First-principles data

KPt2Cd4 in P4/mmm was studied in r2SCAN, where its theoretical density equals 8.34 g/cm^3, its ΔE vs. competing phases equals 122 meV/atom, its cohesive energy E_c equals 2.55 eV atom⁻¹ and its N(E_F) equals 0.29 per eV per atom.